* tetragonal Fe4B in P-421c, (101) surface plane: r2SCAN work function 4.0 eV
* orthorhombic AcPd2 in Cmcm: r2SCAN B_0 86 GPa
* CeTi2O6 in C2/m: r²SCAN+rVV10 ρ_calc 4.97 g cm⁻³, decomposition energy (negative if stable) 14 meV/atom, atomisation energy per atom 6.97 eV per atom
* tetragonal Ba2YAgO3Te in P-421m: SCAN E_form -2.6 eV per atom
* hexagonal Ta2WB2C2 in P-6m2: r2SCAN E_form -0.6 eV per atom
* monoclinic CaO2 (calcium peroxide) in C2/c, (111) surface plane: r²SCAN+rVV10 surface energy 0.9 J/m2
* monoclinic MgMnW3N5 in Cm, element: N: r²SCAN, initial state alone average N 1s binding energy in the initial-state approximation 397.88 eV, largest initial-state N 1s core-level shift between any two sites 2.05 eV
* inverse spinel magnesium orthotitanate in Imma, neutral missing O atom (v_O), oxygen chemical potential at its upper limit: r2SCAN energy of formation 6.2 eV
* triclinic AgGaSi3H2Br2Cl in P-1: HSE06 HSE06 hole complexity factor 3.9, m_h* in the lightest direction (HSE06) 0.23 m0, smallest HSE06-calculated vertical energy distance from the hole band to the next band near the VB edge 0.04 eV, assured N_v*K* for holes (HSE06) 3.9, assured valence-band density of states effective mass at the HSE06 level 1.16 m0
* NaCdAs7O18 in R3m: r2SCAN r2SCAN high-frequency relative permittivity 3.86
* hexagonal KB3C2N2 in P-6: r²SCAN+rVV10 ρ_calc 1.99 g cm⁻³, atomisation energy per atom 6.39 eV per atom
* rhombohedral BiIrMo3O12 in R-3: r2SCAN B_0 22 GPa
* tetragonal Ca2HfZr2C3O2 in I4/mmm: r2SCAN B_0 170 GPa
* SrMgCl4 in I41/a: r²SCAN+rVV10 ρ_calc 2.74 g cm⁻³, decomposition energy (negative if stable) 32 meV/atom, atomisation energy per atom 4.05 eV per atom
* rhombohedral Sr3Pt2 in R-3, (0001) surface plane: r2SCAN work function 2.5 eV
* tetragonal FePt (iron platinum) in P4/nmm, (001) surface plane, slab: large: r2SCAN F adsorption energy (r2SCAN) 0.30 eV
* ThRu2Be2 in Fddd, (010) surface: r2SCAN work function 4.2 eV
* monoclinic BiMgZnO2(AsO4) in P21/m: r2SCAN calculated band gap E_g 3.2 eV
* orthorhombic HgV2O6 (mercury(II) metavanadate) in Ccce: HSE06 calculated band gap E_g 2.4 eV
* triclinic SrMo4Re2Se8 in P-1: r2SCAN ρ_calc 7.55 g cm⁻³, atomisation energy per atom 4.80 eV per atom
* Pt4Cu2ZnAl in P4/mmm: r2SCAN E_form -0.6 eV per atom
* cubic Ba2ZnMoO6 in Fm-3m: r2SCAN V/N 13 Å^3/atom
* CsLi2ScO3 in Ama2: r2SCAN B_0 57 GPa
* monoclinic La15Cu16O45(BO3) in Cm: r²SCAN+U net spin moment 0.0 μ_B/atom
* orthorhombic Cs3SbS4 (cesium tetrathioantimonate) in Pnma, (111) surface plane: r²SCAN+rVV10 surface energy 0.3 J/m2
* monoclinic BiW2O6 in C2/c, neutral missing O atom (v_O): r2SCAN vacancy-induced change in total magnetic moment 0.00 μB
* hexagonal CsZr9Se12 in P-62m: r²SCAN, for its lowest face surface energy 0.18 J/m2, WF 1.76 eV
* orthorhombic GaVSiO5 in Pnma: HSE06 calculated band gap E_g 3.3 eV
* PdPt5 in P-3m1, interstitial C: r2SCAN E_bind (single C interstitial) -0.53 eV, ΔV_rel(C_i) 7.4 Å^3, ΔM_tot of the cell on adding one C atom -3.54 μB
* orthorhombic BiAsTe3 in Fdd2: HSE06 calculated band gap E_g 0.7 eV
* tetragonal CuHgBeAlTe4 in I-4, (110) surface plane: r²SCAN+rVV10 (remark: may be polar) surface energy 0.5 J/m2
* orthorhombic Zr4MoRuC2N2 in Pmma: r2SCAN B_0 249 GPa